First-principles data

Within HSE06, Ag3CuF6 (silver copper fluoride) (R-3, #148) is found to have a calculated band gap of 1.69 eV. Tl2NiPu3O12 (thallium nickel plutonium oxide) (C2/m, #12) was studied in HSE06, where its calculated band gap equals 2.13 eV. Within HSE06, Na2AgCeBr6 (sodium silver cerium bromide) (C2, #5) is found to have a calculated band gap of 4.58 eV. Sr2VO(PO4)2 (Cc, #9) was studied in HSE06, where its calculated band gap equals 2.96 eV. Within HSE06, Na2Y2PaS6 (sodium yttrium protactinium sulfide) (C2/m, #12) is found to have a calculated band gap of 1.85 eV. W2MoTe2Se2S2 (P3m1, #156) was studied in HSE06, where its calculated band gap equals 0.13 eV. CeY2S3 (cerium yttrium sulfide) (Immm, #71) was studied in HSE06, where its calculated band gap equals 0.00 eV. Within HSE06, holmium phosphide (Fm-3m, #225) (remark: 4f levels left out) is found to have a calculated band gap of 0.00 eV.